DFT results

At the HSE06 on r²SCAN geometries level, a Zn atom (neighbours O at 1.87, 1.96 and 2.06 Å; H at 1.65 Å; nearest metal Ga at 2.76 Å; 1.65 Å from the defect) at an O vacancy holding one H (charge +1; as H on metal; the missing O was bonded to 2 In and 2 Zn; nearest metals Zn at 1.7 Å, In at 2.3 Å, Zn at 2.4 Å, In at 2.8 Å and Zn at 4.3 Å) in amorphous InGaZnO4 with a low mass density of 5.24 g cm⁻³ (remark: such values missed their lab check; a learned potential made the glass; includes a lasting rearrangement of the glass) shows a ⁶⁷Zn NMR quadrupolar coupling parameter C_Q of 19.1 MHz and an asymmetry parameter of the nuclear quadrupole interaction of 0.87. At the DFT-r2SCAN level, a Zn atom (bonded to 4 O; 2.74 Å from the defect) at an O vacancy holding one H (charge -1; as H on metal; the missing O was bonded to 2 In and 2 Zn; nearest metals Zn at 1.6 Å, In at 1.9 Å, Zn at 2.3 Å, In at 2.8 Å and Zn at 3.5 Å) in amorphous InGaZnO_x (In/Ga/Zn molar ratio 1/1/2) (remark: such values missed their lab check; a learned potential made the glass; metals trap two of the electrons, and in HSE06 such forms are almost never as stable as charge +1) shows a ⁶⁷Zn NMR quadrupolar coupling parameter C_Q of 19.5 MHz and an asymmetry parameter of the nuclear quadrupole interaction of 0.54. At the HSE06 on r²SCAN geometries level, a Zn atom (bonded to 4 O; 2.58 Å from the defect) at interstitial H (charge -1; as H on metal; nearest metals Zn at 1.7 Å, Zn at 1.8 Å, Zn at 2.5 Å, Zn at 2.6 Å and Zn at 3.0 Å) in amorphous oxide of In and Zn in the atomic ratio 1:3 (remark: such values missed their lab check; a learned potential made the glass; usually not the lowest form at this charge; includes a lasting rearrangement of the glass; the sign means little, as η is near 1) shows a ⁶⁷Zn NMR quadrupolar coupling parameter C_Q of 20.7 MHz. According to DFT-r2SCAN, a Zn atom (bonded to 5 O; 2.63 Å from the defect) at interstitial H (charge -1; as a hydroxyl; nearest metals Zn at 2.5 Å, In at 2.6 Å, Ga at 2.6 Å, Zn at 2.6 Å and Zn at 2.7 Å) in amorphous InGaZnO_x (In/Ga/Zn molar ratio 2/1/2) (remark: such values missed their lab check; a learned potential made the glass; it may ionize in a larger cell; metals trap two of the electrons, and in HSE06 such forms are almost never as stable as charge +1; the sign means little, as η is near 1) has a ⁶⁷Zn NMR quadrupolar coupling parameter C_Q of 18.0 MHz and an asymmetry parameter of the nuclear quadrupole interaction of 0.95. At the DFT-r2SCAN level, a Zn atom (bonded to 4 O; 2.39 Å from the defect) at interstitial H (charge +1; as a hydroxyl; nearest metals Zn at 2.4 Å, In at 2.7 Å, Ga at 2.8 Å, In at 2.8 Å and Zn at 3.0 Å) in amorphous InGaZnO_x (In/Ga/Zn molar ratio 5/1/3) (remark: such values missed their lab check; a learned potential made the glass) shows a ⁶⁷Zn NMR quadrupolar coupling parameter C_Q of 19.0 MHz and an asymmetry parameter of the nuclear quadrupole interaction of 0.64. According to DFT-r2SCAN, a Zn atom (bonded to 4 O; 3.99 Å from the defect) at an O vacancy (charge +2; the missing O was bonded to 4 Zn; nearest metals Zn at 2.3 Å, Zn at 2.7 Å, Zn at 2.8 Å, Zn at 3.4 Å and Zn at 3.7 Å) in amorphous oxide of Ga and Zn in the atomic ratio 1:5 (remark: such values missed their lab check; a learned potential made the glass; the sign means little, as η is near 1) has a ⁶⁷Zn NMR quadrupolar coupling parameter C_Q of 16.9 MHz and an asymmetry parameter of the nuclear quadrupole interaction of 0.96. According to HSE06 on r²SCAN geometries, a Zn atom (bonded to 4 O at 1.92 to 2.06 Å) in amorphous InGaZnO_x (In/Ga/Zn molar ratio 2/1/1) (undefected host, quenched structure no. 2) (remark: such values missed their lab check; a learned potential made the glass) has a ⁶⁷Zn NMR quadrupolar coupling parameter C_Q of -15.7 MHz. At the LAK on r²SCAN geometries level, a Zn atom (bonded to 4 O at 1.84 to 2.11 Å) in amorphous oxide of In and Zn in the atomic ratio 1:5 (undefected host, quenched structure no. 2) (remark: such values missed their lab check; a learned potential made the glass; the sign means little, as η is near 1) shows a ⁶⁷Zn NMR quadrupolar coupling parameter C_Q of -31.5 MHz. According to LAK on r²SCAN geometries, a Zn atom (bonded to 4 O; 3.47 Å from the defect) at an O vacancy holding one H (charge +1; as H on metal; the missing O was bonded to 2 In and 2 Zn; nearest metals Zn at 1.8 Å, In at 2.1 Å, In at 2.5 Å, Zn at 2.6 Å and In at 3.1 Å) in amorphous In-Ga-Zn oxide (In:Ga:Zn = 3:1:2) (remark: such values missed their lab check; a learned potential made the glass) has a ⁶⁷Zn NMR quadrupolar coupling parameter C_Q of 24.1 MHz. According to HSE06 on r²SCAN geometries, a Zn atom (bonded to 4 O at 1.95 to 2.15 Å) in amorphous InGaZnO_x (In/Ga/Zn molar ratio 1/3/2) (undefected host, quenched structure no. 7) (remark: such values missed their lab check; a learned potential made the glass) has a ⁶⁷Zn NMR quadrupolar coupling parameter C_Q of 22.0 MHz. At the HSE06 on r²SCAN geometries level, a Zn atom (bonded to 4 O; 3.12 Å from the defect) at interstitial H (charge +1; as a hydroxyl; nearest metals Zn at 2.5 Å, In at 2.5 Å, In at 2.7 Å, In at 2.7 Å and In at 2.8 Å) in amorphous oxide of In and Zn in the atomic ratio 1:2 (remark: such values missed their lab check; a learned potential made the glass) shows a ⁶⁷Zn NMR quadrupolar coupling parameter C_Q of 21.9 MHz. At the HSE06 on r²SCAN geometries level, a Zn atom (bonded to 4 O at 1.90 to 2.07 Å) in amorphous InGaZnO_x (In/Ga/Zn molar ratio 1/1/4) (undefected host, quenched structure no. 4) (remark: such values missed their lab check; a learned potential made the glass) shows a ⁶⁷Zn NMR quadrupolar coupling parameter C_Q of -25.2 MHz. At the HSE06 on r²SCAN geometries level, a Zn atom (bonded to 4 O at 1.89 to 2.05 Å) (the higher in coupling of 2 such) in amorphous oxide of Ga and Zn in the atomic ratio 1:2 (undefected host, quenched structure no. 1) (remark: such values missed their lab check; a learned potential made the glass; the sign means little, as η is near 1) shows a ⁶⁷Zn NMR quadrupolar coupling parameter C_Q of -28.0 MHz. According to HSE06 on r²SCAN geometries, a Zn atom (bonded to 4 O; 3.31 Å from the defect) at an O vacancy (charge 0; the missing O was bonded to 1 In and 3 Zn; nearest metals In at 1.7 Å, Zn at 1.7 Å, Zn at 1.7 Å, Zn at 2.6 Å and Zn at 3.3 Å) in amorphous oxide of In and Zn in the atomic ratio 1:1 (remark: such values missed their lab check; a learned potential made the glass) has a ⁶⁷Zn NMR quadrupolar coupling parameter C_Q of 26.0 MHz.